Simulation summary

We ran r2SCAN+U on Ba2O13Ti6 (C2/m, monoclinic) and found that its elastic stiffness C11 is 164 GPa, its elastic stiffness C12 is 95.5 GPa, its elastic stiffness C13 is 90.2 GPa, its elastic stiffness C22 is 306 GPa, its elastic stiffness C23 is 82.4 GPa and its elastic stiffness C33 is 270 GPa.